First-principles data

scalar-relativistic r2SCAN predicts that a single gas-phase pair of neutral Ar and Ag atoms (sign convention: + for a positive Ag end, state: lowest found) has a net electric dipole at a pair distance of 0.6 Å of -1.97 D, a net electric dipole at a pair distance of 0.7 Å of -0.93 D, a net electric dipole at a pair distance of 0.8 Å of -0.09 D, a net electric dipole at a pair distance of 0.9 Å of -0.14 D, a net electric dipole at a pair distance of 1 Å of -0.32 D and a net electric dipole at a pair distance of 1.1 Å of -0.63 D. optB86b-vdW gives a WS2/CuInP2Se6 heterostructure (monolayer on polar monolayer) (2×2/1×1 stacking, polar layer strained to match, polarization pointing toward WS2 on its Cu side) (remark: not checked against measurements) an interlayer binding energy of 21.65 meV Å⁻², a spacing of the atomic planes bounding the van der Waals gap of 3.300 angstrom and a voltage of the top-side vacuum with respect to the bottom-side vacuum of 0.277 V. a collision-limit estimate on ωB97M(2)//PBE0-D3(BJ) predicts that the gas-phase reaction Ga(iPr-amd) → Ga + iPr-amd (iPr-amd: N,N'-diisopropylacetamidinato) (remark: not checked against measurements) has a log10 of the upper limit to the high-pressure-limit rate constant (s⁻¹) at 200 °C of -23.7, a log10 of the upper limit to the high-pressure-limit rate constant (s⁻¹) at 300 °C of -16.6 and a log10 of the upper limit to the high-pressure-limit rate constant (s⁻¹) at 400 °C of -11.6. LAK on r2SCAN geometries gives a Zn atom (neighbours O at 1.87, 1.93, 1.96 and 1.99 Å; nearest metal In at 3.05 Å; 3.72 Å from the defect) at interstitial H (charge 0; as H on metal; nearest metals Zn at 1.7 Å, In at 2.1 Å, Zn at 2.6 Å, In at 2.8 Å and In at 3.0 Å) in amorphous In-Ga-Zn oxide (In:Ga:Zn = 2:1:1) (remark: a learned potential made the glass; the structure isn't a minimum in HSE06; the isotropic part lacks core polarization; this form is never the stable one in HSE06) a contact hyperfine coupling to the Zn-67 nucleus of -8.3 MHz, a ⁶⁷Zn HFC tensor principal value of least magnitude of -5.3 MHz, a zinc-67 principal hyperfine parameter A of intermediate magnitude of -8.4 MHz and a largest-magnitude principal value of the ⁶⁷Zn hyperfine tensor of -11.2 MHz.